First-principles data

tetragonal Ga2 Sn1 Te1 (space group I-42d) / Boltzmann equation in r2SCAN+rVV10 / share of the lattice thermal conductivity that is tunnelling between modes at 300 K by the Boltzmann equation in r2SCAN: 1.59 % / ratio of the best direction's lattice thermal conductivity to the worst's at 300 K by the Boltzmann equation in r2SCAN: 1.15 / lattice thermal conductivity in its worst direction at 300 K by the Boltzmann equation in r2SCAN: 8.45 W/(m K) / mean width of the phonons, as a share of their frequency, at 300 K by the Boltzmann equation in r2SCAN: 1.20 % / mean lattice thermal conductivity in r2SCAN with dispersion forces at 300 K: 9.29 W/(m K)
cubic Be1 Hg3 Te4 (space group P-43m) / Boltzmann equation in r2SCAN+rVV10 / share of the lattice thermal conductivity that is tunnelling between modes at 300 K by the Boltzmann equation in r2SCAN: 15.43 % / ratio of the best direction's lattice thermal conductivity to the worst's at 300 K by the Boltzmann equation in r2SCAN: 1.00 / lattice thermal conductivity in its worst direction at 300 K by the Boltzmann equation in r2SCAN: 0.77 W/(m K) / mean width of the phonons, as a share of their frequency, at 300 K by the Boltzmann equation in r2SCAN: 6.81 % / mean lattice thermal conductivity at 300 K by the Boltzmann equation in r2SCAN: 0.77 W/(m K)
Be4Te3Se (space group P-4m2) / Boltzmann equation in r2SCAN+rVV10 / share of the lattice thermal conductivity that is tunnelling between modes at 300 K by the Boltzmann equation in r2SCAN: 0.00 % / ratio of the best direction's lattice thermal conductivity to the worst's at 300 K by the Boltzmann equation in r2SCAN: 1.42 / lattice thermal conductivity in its worst direction at 300 K by the Boltzmann equation in r2SCAN: 33.18 W/(m K) / mean width of the phonons, as a share of their frequency, at 300 K by the Boltzmann equation in r2SCAN: 0.30 % / mean lattice thermal conductivity at 300 K by the Boltzmann equation in r2SCAN: 42.36 W/(m K)
monoclinic C2 Tb2 Te1 (space group C2/c) / Boltzmann equation in r2SCAN / share of the lattice thermal conductivity that is tunnelling between modes at 300 K by the Boltzmann equation in r2SCAN: 5.42 % / mean width of the phonons, as a share of their frequency, at 300 K by the Boltzmann equation in r2SCAN: 2.61 %
zinc rhodium oxide spinel / Boltzmann equation in r2SCAN / share of the lattice thermal conductivity that is tunnelling between modes at 300 K by the Boltzmann equation in r2SCAN: 0.79 % / ratio of the best direction's lattice thermal conductivity to the worst's at 300 K by the Boltzmann equation in r2SCAN: 1.00 / lattice thermal conductivity in its worst direction at 300 K by the Boltzmann equation in r2SCAN: 52.40 W/(m K) / mean width of the phonons, as a share of their frequency, at 300 K by the Boltzmann equation in r2SCAN: 0.34 % / mean lattice thermal conductivity in r2SCAN at 300 K: 52.4 W/(m K)
monoclinic Al2 As4 Ca3 (space group C2/c) / Boltzmann equation in r2SCAN / share of the lattice thermal conductivity that is tunnelling between modes at 300 K by the Boltzmann equation in r2SCAN: 12.13 % / ratio of the best direction's lattice thermal conductivity to the worst's at 300 K by the Boltzmann equation in r2SCAN: 1.46 / lattice thermal conductivity in its worst direction at 300 K by the Boltzmann equation in r2SCAN: 1.59 W/(m K) / mean width of the phonons, as a share of their frequency, at 300 K by the Boltzmann equation in r2SCAN: 1.81 % / mean lattice thermal conductivity in r2SCAN at 300 K: 2.06 W/(m K)
rhombohedral Mg1 O2 Zn1 (space group R-3m) / Boltzmann equation in r2SCAN / share of the lattice thermal conductivity that is tunnelling between modes at 300 K by the Boltzmann equation in r2SCAN: 4.00 % / ratio of the best direction's lattice thermal conductivity to the worst's at 300 K by the Boltzmann equation in r2SCAN: 1.24 / lattice thermal conductivity in its worst direction at 300 K by the Boltzmann equation in r2SCAN: 9.80 W/(m K) / mean width of the phonons, as a share of their frequency, at 300 K by the Boltzmann equation in r2SCAN: 2.80 % / mean lattice thermal conductivity in r2SCAN at 300 K: 11.4 W/(m K)
MgBe2Se3 (space group Cc) / Boltzmann equation in r2SCAN / share of the lattice thermal conductivity that is tunnelling between modes at 300 K by the Boltzmann equation in r2SCAN: 0.98 % / ratio of the lattice thermal conductivity in r2SCAN at 300 K in the best direction to that in the worst: 1.06 / lattice thermal conductivity in r2SCAN at 300 K in the worst direction: 18.99 W/(m K) / mean width of the phonons, as a share of their frequency, in r2SCAN at 300 K: 0.6 % / mean lattice thermal conductivity at 300 K by the Boltzmann equation in r2SCAN: 19.42 W/(m K)